HSEsol gives a two-dimensional structure of TiF3 (biaxially strained in plane by -2%) a max. atomic spin moment ms of 0.928 Bohr magnetons.